{"compound": "H-terminated Si(100)-(2×1) (one H per dimer atom)", "system": "Ni atom (in C5H7NiO2; bonded to 2 O, and to 2 Si of the surface) of the adsorbed product of the step Si-H* + Ni(acac)2 → Si-Ni(acac)* + Hacac, coverage 0.85 per nm²", "method": "r2SCAN ΔSCF on r2SCAN+rVV10 geometries", "remark": "its lab check passed, but had no case like this; its calibration, in a metal, may not carry over; the product may have lower forms; less sure for a transition metal in a compound", "binding energy Eb of the nickel 2p3/2 level with respect to the vacuum level of the surface without adsorbates (calibrated to one measured line) [eV]": 857.22}
{"compound": "pristine Ni(111)", "system": "surface Ni atom (bonded to 9 Ni, and to C and Mo of the adsorbate; 0.1 Å above the adsorbate-free surface's top heavy atom; one of 2 alike) beside reacted Mo(CO)6 (split into C5MoO5 (on Ni) and CO (on Ni)), coverage 1.20 per nm²", "method": "PBEsol ΔSCF on r2SCAN+rVV10 geometries", "remark": "its lab check passed, but had no case like this; its calibration, in a metal, may not carry over; other products may be lower; about the mean of a spin-split line", "Ni 2p3/2 core-level binding energy (CLBE, Fermi-level reference, aligned to one measured peak) [eV]": 851.88}